Simulation summary

We ran rev-vdW-DF2 on the point defect Pt_i^{0} in TaPtSe4 (tantalum platinum selenide) in P-3m1 (24-atom cell) and found that its largest shift of a host atom is 0.375 Å.